Simulation summary

With r²SCAN+rVV10, we obtain for the reaction [C6H5N]H* + Ru(EtCp)2 → [C6H5N]Ru(EtCp)* + EtCpH (Ru(EtCp)2 = bis(ethylcyclopentadienyl)ruthenium) at a full inhibitor layer of aniline (bound by aniline → C6H6N* + H*; 1.4 per nm²), less one molecule per cell, on dried amorphous SiO2, with strained, exposed Si and 1.4 free OH per nm² (1.45 nm² cell) (remark: not checked against measurements; one patch of a glass that a learned potential made; the slab has a lower form) an energy of the transition state with respect to the separated reactants of 1.78 eV, an adsorbed-product state energy with respect to the isolated reactants of 0.72 eV and a reaction energy to the fully separated products, referenced to the separated reactants of 2.05 eV.
Calculations on the reaction Ru(EtCp)2 → C14H17Ru* + H* (by C-H scission; Ru(EtCp)2 = bis(ethylcyclopentadienyl)ruthenium) at a full inhibitor layer of acetone (bound by acetone → C3H5O* + ½ H2; 4.4 per nm²), less one molecule per cell, on bare (0001) face of ruthenium (lateral cell area: 1.57 nm²) with rev-vdW-DF2//r²SCAN+rVV10 (remark: not checked against measurements; an unconfirmed saddle; the inhibitors move aside, over an unknown barrier) yield an energy of the transition state with respect to the separated reactants of -0.06 eV, a surface reaction barrier starting from the adsorbed state of 0.93 eV and a TS energy on the inhibited surface relative to that on the uninhibited surface, each at its best site of 1.78 eV.
Calculations on the reaction HfCp(NMe2)3 → C11H22HfN3* + H* (by C-H scission; HfCp(NMe2)3 = (cyclopentadienyl)tris(dimethylamido)hafnium) at a full inhibitor layer of isopropanol (bound by iPrOH → C3H7O* + ½ H2; 3.4 per nm²) on bare (111) face of copper (lateral cell area: 1.48 nm²) with optB88-vdW//r²SCAN+rVV10 (remark: not checked against measurements; the inhibitors move aside, over an unknown barrier) yield an energy of the transition state with respect to the separated reactants of 0.41 eV, a surface reaction barrier starting from the adsorbed state of 1.27 eV and a TS energy on the inhibited surface relative to that on the uninhibited surface, each at its best site of 0.94 eV.
Calculations on the reaction MoO2Br2 → MoO2Br2* (between the inhibitors) at a full inhibitor layer of butanethiol (bound by BuSH → C4H9S* + ½ H2; 6.1 per nm²), less one molecule per cell, on bare (110) face of tungsten (lateral cell area: 1.48 nm²) with rev-vdW-DF2//r²SCAN+rVV10 (remark: not checked against measurements; the inhibitors move aside, over an unknown barrier; the reference layer relaxed to a lower form; the top may be a constrained point on the way into the layer) yield an energy of the transition state with respect to the separated reactants of -0.21 eV.
With r²SCAN+rVV10, we obtain for the reaction [C4H10O3Si]H* + HfCl4 → [C4H10O3Si]HfCl3* + HCl at a full inhibitor layer of butyltrihydroxysilane (bound by Si(nBu)(OH)3 + OH* → SiC4H11O3* + H2O; 4.2 per nm²), less one molecule per cell, on amorphous HfO2 surface bearing 6.7 OH groups per nm² (lateral cell area: 1.19 nm²) (remark: not checked against measurements; an unconfirmed saddle; one patch of a glass that a learned potential made; the reference layer relaxed to a lower form) an energy of the transition state with respect to the separated reactants of -0.30 eV and a surface reaction barrier starting from the adsorbed state of 1.30 eV.
Calculations on the reaction MoCl5 → MoCl4* + Cl* at a full inhibitor layer of butylphosphonic acid (bound by BuPO3H2 → PC4H10O3* + H*; 2.8 per nm²), less one molecule per cell, on wurtzite CoO(0001) with 5.7 bridging OH per nm² (a model of cobalt's native oxide) (1.40 nm² cell) with rev-vdW-DF2//r²SCAN+rVV10 (remark: not checked against measurements; from a constrained structure, not a true saddle; its electronic state is in doubt; this method nearly closes the oxide's gap) yield an energy of the transition state with respect to the separated reactants of -1.58 eV, a surface reaction barrier starting from the adsorbed state of 0.07 eV and a TS energy on the inhibited surface relative to that on the uninhibited surface, each at its best site of 2.14 eV.
With optB88-vdW//r²SCAN+rVV10, we obtain for the reaction RuCpEt(CO)2 → Ru(C5H5)Et(CO)* + CO* (RuCpEt(CO)2 = dicarbonyl(cyclopentadienyl)(ethyl)ruthenium) at a full inhibitor layer of butanethiol (bound by BuSH → C4H9S* + ½ H2; 5.6 per nm²), less one molecule per cell, on clean TiN(100) (lateral cell area: 1.78 nm²) (remark: not checked against measurements; a higher saddle may lie on the way; a spectator ligand has slipped on or left its metal; an unconfirmed saddle; the inhibitors move aside, over an unknown barrier; the reference layer relaxed to a lower form) an energy of the transition state with respect to the separated reactants of 2.32 eV and a TS energy on the inhibited surface relative to that on the uninhibited surface, each at its best site of 2.82 eV.
Calculations on the reaction O-H* + Mo(C6H6)2 → O-Mo(C6H6)(C6H6·H)* on amorphous TiO2 surface bearing 4.1 OH groups per nm² (lateral cell area: 1.46 nm²) with optB88-vdW//r²SCAN+rVV10 (remark: r2SCAN+rVV10 missed its lab check on barriers; a lower path may exist; a structure isn't fully relaxed; one patch of a glass that a learned potential made; the path was followed in a higher electronic state) yield an energy of the transition state with respect to the separated reactants of 0.02 eV.
Calculations on the reaction Ru(EtCp)(dmpd) → RuC14H20* (in which its Ru-C bond parts; Ru(EtCp)(dmpd) = (2,4-dimethylpentadienyl)(ethylcyclopentadienyl)ruthenium) on amorphous MoO3 with 4.1 OH per nm² (a model of molybdenum's native oxide) (1.46 nm² cell) with optB88-vdW//r²SCAN+rVV10 (remark: r2SCAN+rVV10 missed its lab check on barriers; a spin crossing wasn't calculated; an approximate top, which may be no true saddle; its electronic state is in doubt; one patch of a glass that a learned potential made; the path was followed in a higher electronic state) yield an energy of the transition state with respect to the separated reactants of -1.07 eV.
Calculations on the reaction Ru(tmm)(CO)3 → Ru(tmm)(CO)2* + CO* (Ru(tmm)(CO)3 = tricarbonyl(trimethylenemethane)ruthenium) at a full inhibitor layer of butanethiol (bound by BuSH → C4H9S* + ½ H2; 5.0 per nm²) on 0.50 ML O/Mo(110) in the (2×1) phase (3-fold hollow sites) (lateral cell area: 1.82 nm²) with r²SCAN+rVV10 (remark: not checked against measurements; a higher saddle may lie on the way) yield an energy of the transition state with respect to the separated reactants of 2.60 eV, a surface reaction barrier starting from the adsorbed state of 3.16 eV and a TS energy on the inhibited surface relative to that on the uninhibited surface, each at its best site of 3.06 eV.
Calculations on the reaction Hf(NMe2)4 → C8H23HfN4* + H* (by C-H scission; Hf(NMe2)4 = tetrakis(dimethylamido)hafnium) at a full inhibitor layer of (dimethylamino)trimethylsilane (bound by SiMe3(NMe2) → SiC5H14N* + H*; 2.7 per nm²) on CoSi2(111) (bare, Si-Co-Si termination) (lateral cell area: 1.10 nm²) with optB88-vdW//r²SCAN+rVV10 (remark: not checked against measurements; from a constrained structure, not a true saddle) yield an energy of the transition state with respect to the separated reactants of 3.06 eV, a surface reaction barrier starting from the adsorbed state of 4.05 eV and a TS energy on the inhibited surface relative to that on the uninhibited surface, each at its best site of 4.84 eV.
Calculations on the reaction N-H* + MoO2Cl2 → N-MoOCl2(OH)* at a full inhibitor layer of butanethiol (bound by BuSH + NH2* → C4H9S* + NH3; 3.4 per nm²), less one molecule per cell, on silicon (100)-(2×1) surface in which every dimer carries one NH2 group and one hydrogen atom (NH2 always on the same side of the row) (lateral cell area: 1.18 nm²) with optB88-vdW//r²SCAN+rVV10 (remark: not checked against measurements) yield an energy of the transition state with respect to the separated reactants of 0.44 eV, a surface reaction barrier starting from the adsorbed state of 1.70 eV, a TS energy on the inhibited surface relative to that on the uninhibited surface, each at its best site of 1.18 eV and an adsorbed-product state energy with respect to the isolated reactants of -0.68 eV.